Simulation summary

Crystal, System, Functional, Minimum H-Co distance between adsorbate H and surface Co [Å]
atomic hydrogen adsorbed on the clean (0001) facet of Co, adsorbate density 1.19 nm^-2, r²SCAN+rVV10, 1.74